Computed values

Crystal; Symmetry; System; Theory; Remark; Result
Ba2MgS3; Immm; -; PBEsol; -; "lowest optical phonon at the zone centre (negative if imaginary) -147.8 cm⁻¹; mean electronic relative permittivity 5.471; long-wavelength refractive index (mean over directions) 2.339"
barium lead oxide BaPb3O4; I4mm, #107; ε_[100] = +0.75%, uniaxial; PBEsol; -; "lowest optical phonon at the zone centre (negative if imaginary) 57.75 cm⁻¹; mean electronic relative permittivity 6.260; long-wavelength refractive index (mean over directions) 2.502"
iron gallium silicide FeGa2Si; P6_3/mmc, #194; under biaxial strain of -1.2% in the (0001) plane; r2SCAN; -; volume 13 Å³/atom
LaNb2Ru3 intermetallic; P4/mmm, #123; under biaxial strain of +1.6% in the (100) plane; vdW-DF3-opt2; -; density of states within about 0.2 eV of the Fermi level 0.703 states/eV per atom
rubidium gallium telluride RbGaTe2; I4/mcm, #140; -; PBEsol; -; mean electron effective mass 0.28 m_e
TiCoNiAl intermetallic; Pmmm, #47; -; PBEsol; -; lowest optical phonon at the zone centre (negative if imaginary) 109.8 cm⁻¹
In7P3As4; R3m, #160; -; PBEsol; doubtful; lattice thermal conductivity along the c axis at 300 K 16.48 W/(m K)
chalcopyrite CdGeAs2; I-42d; -; SevenNet-0 (machine-learned potential); -; volume 26 Å³/atom
yttrium hafnium niobium oxide YHf2NbO8; I-4, #82; -; PBEsol; -; formation energy -3.3 eV/atom
vanadium tungsten carbide V5WC3; P3m1, #156; -; PBEsol; -; phonon-limited resistivity at 300 K 23 μΩ cm
Na2Al2SeS3; P1; -; MVS; -; mean electron effective mass 0.32 m_e
tantalum aluminum carbide Ta2AlC; Cm, #8; -; HSE03; -; volume 14 Å³/atom
MoFe2Al; Fm-3m; -; r2SCAN; "not the ground state; doubtful"; lowest optical phonon at the zone centre (negative if imaginary) 169.3 cm⁻¹
AuAg4Sn; C2/m; -; MACE-MPA-0 (machine-learned potential); -; "shear modulus (Hill average) 18.01 GPa; Young's modulus (Hill average) 50.05 GPa; Poisson's ratio (Hill average) 0.390; longitudinal speed of sound in a polycrystal 3.020 km/s; transverse speed of sound in a polycrystal 1.284 km/s; elastic Debye temperature 162.2 K"
ZnAsS3; C2/m, #12; under biaxial strain of +1% in the (001) plane; HSE06+D3; -; volume 21 Å³/atom
Cr5Cu; P2/m; -; r2SCAN; -; density of states within about 0.4 eV of the Fermi level 0.899 states/eV per atom